Computed values

* Cr2MoO9 [Cmmm]: DFT-PBEsol density 3.572 g/cm³, mean distance to the nearest neighbour 1.805 Å, lattice constant a 6.957 Å, lattice constant b 12.52 Å, lattice constant c 3.673 Å, mean distance from Cr to its 6 nearest neighbours 1.805 Å
* ZrHfCaBaO6 [I-4]: DFT-r2SCAN density 6.533 g/cm³, mean distance to the nearest neighbour 2.187 Å, lattice constant a 5.752 Å, lattice constant c 8.344 Å, mean distance from Zr to its 6 nearest neighbours 2.101 Å, mean distance from Hf to its 6 nearest neighbours 2.077 Å